Computed values

r2SCAN+rVV10 run on hydrogenated a-SiCN containing 39 atom % H (Si36N22C28H54 supercell), reaction Si-CH3 + HCl → Si-Cl + CH4 of one molecule with one Si-CH3 bond, at one 1.87 Å bond picked as typical, with the attacked Si bonded to 1 H and 3 C, and the leaving C to 3 H and 1 Si at angles of 105°, 113° and 114° to the bond, with the molecule beside it, before it reacts (remark: the glass is a bond-switching model) finished: Bader effective charge of the Si being attacked = 2.74 e, Bader charge q(C) of the leaving atom = -0.73 e, QTAIM charge of the molecule's Cl atom = -0.50 e, QTAIM charge of the transferred H atom = 0.40 e
r2SCAN+rVV10 run on amorphous SiOCN with 11% H (modelled as Si40O40N18C10H14), reaction Si-N + H2 → Si-H + H-N of one molecule with one Si-N bond, at one 1.74 Å bond picked for a low transition state, with the attacked Si bonded to 1 O, 1 N and 2 C, and the leaving N to 1 H and 2 Si at angles of 113° and 121° to the bond, in the product (remark: the glass is a bond-switching model) finished: Bader effective charge of the Si being attacked = 2.87 e, Bader charge q(N) of the leaving atom = -1.61 e, net Bader charge on the reacting molecule's attacking H = -0.66 e, QTAIM charge of the transferred H atom = 0.43 e
r2SCAN+rVV10 run on amorphous silicon oxycarbide with 9% C and no H (modelled as Si42C10O64), reaction Si-O + NH3 → Si-NH2 + H-O of one molecule with one Si-O bond, at one 1.68 Å bond picked for a low transition state and for a low product, with the attacked Si bonded to 3 O and 1 C, and the leaving O to 2 Si at an angle of 125° to the bond, before the molecule comes (remark: the glass is a bond-switching model) finished: Bader effective charge of the Si being attacked = 3.14 e, Bader charge q(O) of the leaving atom = -1.61 e
r2SCAN+rVV10 run on Si52N56H16 model of Si-rich a-SiN:H with 13% hydrogen content, reaction Si-H + H2O → Si-OH + H2 of one molecule with one Si-H bond, at one 1.49 Å bond picked for a low transition state, with the attacked Si bonded to 1 H, 2 N and 1 Si, and the leaving H to 1 Si, with the molecule beside it, before it reacts (remark: the glass is a bond-switching model) finished: Bader effective charge of the Si being attacked = 2.55 e, Bader charge q(H) of the leaving atom = -0.68 e, QTAIM charge of the molecule's O atom = -1.36 e, QTAIM charge of the transferred H atom = 0.66 e